First-principles data

Calculations on an otherwise bare amorphous InGaZnO₄ slab carrying 6.0 adsorbed HCl per nm² (1.16 nm² supercell) with r²SCAN+rVV10 (remark: a rebuilt layer, which a real surface needn't reach; from a provisional projection; one patch of a glass that a learned potential made) yield a mean ICOHP of the intact back bonds to O before the modification (surface Ga bonded to 1 Cl of the added atoms) of -6.02 eV and a mean ICOHP of the intact back bonds to O after the modification (surface Ga bonded to 1 Cl of the added atoms) of -5.34 eV. With r²SCAN+rVV10, we obtain for restructured clean m-HfO₂(001) after adsorption of 2.8 HF molecules per nm² (1.05 nm² supercell) (remark: a rebuilt layer, which a real surface needn't reach; from a provisional projection) a mean ICOHP of the intact back bonds to O before the modification (surface Hf bonded to 1 F of the added atoms) of -5.15 eV and a mean ICOHP of the intact back bonds to O after the modification (surface Hf bonded to 1 F of the added atoms) of -4.58 eV.